Simulation summary

Compound & Space group & Case & Functional & Result \\
\hline
YCuPb$_5$ & P4/mmm, no. 123 & - & r2SCAN & volume 27.5 Å³ per atom \\
LaTiCu$_2$Ga & I$\bar{4}$m2, no. 119 & keeping the LaTiIr$_2$Ga lattice & PBEsol & resistivity at 300 K 79.3 μΩ cm \\
AuC$_2$N$_3$ & Cmcm, no. 63 & -1.2% equibiaxial strain in (001) & r2SCAN+rVV10 & volume 13.2 Å³ per atom \\
SrAg2PbS4 & I222 & on the lattice of SrAg2GeS4 & PET-OMat-S (machine-learned potential) & lowest optical phonon at the zone centre (negative if imaginary) 44.28 cm⁻¹ \\
B5P2As2Sb & R3m & - & PBEsol & elastic Debye temperature 704.2 K \\
HfPt$_2$S$_6$ & C2/m, no. 12 & - & rVV10 & theoretical band gap 0.88 eV \\
SrPbSe2 & P4/mmm & - & r2SCAN & hole mass (harmonic mean over directions) 0.165 m_e \\
Pb$_4$HgSe$_2$Te$_3$ & R3m, no. 160 & - & r2SCAN-L & theoretical smallest direct gap 0.972 eV \\
ordered Cd$_{0.5}$Hg$_{0.5}$S$_{0.5}$Te$_{0.5}$ & Pm, no. 6 & - & HSE06 & hole mass (harmonic mean over directions) 0.158 m_e \\
WMo2 & P-1 & -1.5% biaxial strain in the (010) plane & HISS & density of states within about 0.2 eV of the Fermi level 0.338 states/eV per atom; energy relative to the unstrained cell 12.80 meV/atom; mean in-plane stress, positive in tension -8.636 GPa \\
Cu$_2$GeSSe$_2$ & Cmc2$_1$, no. 36 & +2.4% equibiaxial strain in (010) & vdW-DF-C09 & volume 21.4 Å³ per atom \\
Ba$_2$AuAs & R3m, no. 160 & - & r2SCAN & density 5.944 g/cm³; mean distance to the nearest neighbour 3.299 Å; lattice constant a 4.711 Å; lattice constant c 23.83 Å; shortest distance from Au to another atom 3.493 Å \\